cesium bismuth mercury bromide (CsBiHg2Br6) (Pc) by HSE06 => theoretical electronic band gap 2.9 eV
silver bismuth telluride (AgBiTe2) (P4/mmm) by r²SCAN+rVV10 => theoretical electronic band gap 0.0 eV; vs experimental value: AgBiTe2 (rocksalt (B1), Fm-3m): band gap 0.3 eV
ordered Cs0.25Li0.75Cl (I-4m2) by HSE06 => theoretical electronic band gap 7.0 eV
barium nickel fluoride (Ba2NiF6) (I4/mmm) by r²SCAN+U => theoretical electronic band gap 5.0 eV
ScFeCo intermetallic (Cmcm) by PBE => theoretical electronic band gap 0.0 eV
copper(II) bromide (CuBr2) (C2/m) by r²SCAN+D4 => theoretical electronic band gap 0.8 eV
CuHCl2F (Pnma) by PBEsol => theoretical electronic band gap 0.0 eV
omeiite (OsAs2) (Pnnm) by r²SCAN => theoretical electronic band gap 0.8 eV; vs experimental value: optical gap 0.9 eV (298 K, approximate, diffuse reflectance)
FeSbO3 (C2/c) by r²SCAN => theoretical electronic band gap 2.2 eV
RhAl2 intermetallic (P4/mmm) by r²SCAN => theoretical electronic band gap 0.0 eV
BeB11C3 (Cm) by r²SCAN => theoretical electronic band gap 0.5 eV
thallium lead lutetium sulfide (TlPb2LuS4) (Cmmm) by HSE06 => theoretical electronic band gap 1.1 eV
BCAO (BaCo2(AsO4)2) (P-1) by PBE => theoretical electronic band gap 0.2 eV
IrGeBi3Br2 (Cm) by PBE => theoretical electronic band gap 0.7 eV
matlockite-type CaIF (P4/nmm) by HSE06+D3 => theoretical electronic band gap 5.2 eV
Ca2Hf3Sb2O13 (P-1), no spin by r²SCAN => theoretical electronic band gap 2.6 eV